First-principles data

Compound & System & Theory & Remark & Result \\
\hline
amorphous phase of In-Ga-Zn-O with 5:1:6 cation stoichiometry & Zn atom (bonded to 4 O; 2.90 Å from the defect) (the higher in coupling of 2 such) at interstitial H (charge -1; as H on metal; nearest metals Zn at 1.7 Å, Zn at 1.8 Å, Zn at 2.9 Å, Zn at 2.9 Å and In at 3.1 Å) & LAK on r²SCAN geometries & such values missed their lab check; a learned potential made the glass; usually not the lowest form at this charge & ⁶⁷Zn quadrupole coupling constant (C_Q) 21.2 MHz \\
non-crystalline In-Zn oxide of metal composition In:Zn = 1:2 & Zn atom (bonded to 4 O; 2.89 Å from the defect) at an O vacancy (charge 0; the missing O was bonded to 2 In and 2 Zn; nearest metals Zn at 1.5 Å, Zn at 1.6 Å, In at 2.3 Å, In at 2.6 Å and Zn at 2.9 Å) & r2SCAN meta-GGA & such values missed their lab check; a learned potential made the glass & ⁶⁷Zn quadrupole coupling constant (C_Q) -29.4 MHz; EFG asymmetry parameter η 0.86 \\
amorphous phase of In-Ga-Zn-O with 1:2:1 cation stoichiometry & Zn atom (bonded to 4 O at 1.88 to 2.06 Å), quenched structure 5, no defects & r2SCAN meta-GGA & such values missed their lab check; a learned potential made the glass & ⁶⁷Zn quadrupole coupling constant (C_Q) 30.4 MHz; EFG asymmetry parameter η 0.40 \\
amorphous phase of In-Ga-Zn-O with 2:1:2 cation stoichiometry & Zn atom (bonded to 4 O; 3.88 Å from the defect) at interstitial H (charge -1; as a hydroxyl; nearest metals Zn at 2.6 Å, Zn at 2.7 Å, In at 2.7 Å, Ga at 3.0 Å and Zn at 3.2 Å) & LAK on r²SCAN geometries & such values missed their lab check; a learned potential made the glass; it may ionize in a larger cell; metals trap two of the electrons, and in HSE06 such forms are almost never as stable as charge +1; includes a lasting rearrangement of the glass & ⁶⁷Zn quadrupole coupling constant (C_Q) 34.9 MHz \\
amorphous Ga-Zn oxide (Ga:Zn = 1:5) & Zn atom (bonded to 4 O at 1.87 to 2.14 Å), defect-free, quenched sample 6 & r2SCAN meta-GGA & such values missed their lab check; a learned potential made the glass & ⁶⁷Zn quadrupole coupling constant (C_Q) 34.4 MHz; EFG asymmetry parameter η 0.73 \\
non-crystalline In-Zn oxide of metal composition In:Zn = 1:3 & Zn atom (bonded to 4 O at 1.99 to 2.10 Å), quenched structure 5, no defects & HSE06 on r²SCAN geometries & such values missed their lab check; a learned potential made the glass; the sign means little, as η is near 1 & ⁶⁷Zn quadrupole coupling constant (C_Q) -16.4 MHz \\
non-crystalline In-Zn oxide of metal composition In:Zn = 2:1 & Zn atom (bonded to 4 O; 3.76 Å from the defect) at interstitial H (charge -1; as H on metal; nearest metals Zn at 1.9 Å, In at 2.0 Å, Zn at 2.1 Å, Zn at 2.8 Å and In at 3.3 Å) & HSE06 on r²SCAN geometries & such values missed their lab check; a learned potential made the glass; usually not the lowest form at this charge & ⁶⁷Zn quadrupole coupling constant (C_Q) 12.8 MHz \\
amorphous phase of In-Ga-Zn-O with 2:3:1 cation stoichiometry & Zn atom (neighbours O at 1.92, 1.95, 2.15 and 2.44 Å; H at 1.65 Å; nearest metal In at 3.03 Å; 1.65 Å from the defect) at interstitial H (charge -1; as H on metal; nearest metals Zn at 1.6 Å, Ga at 1.7 Å, Ga at 3.2 Å, Ga at 3.5 Å and Zn at 3.6 Å) & HSE06 on r²SCAN geometries & such values missed their lab check; a learned potential made the glass; usually not the lowest form at this charge; the sign means little, as η is near 1 & ⁶⁷Zn quadrupole coupling constant (C_Q) 27.5 MHz; EFG asymmetry parameter η 0.92 \\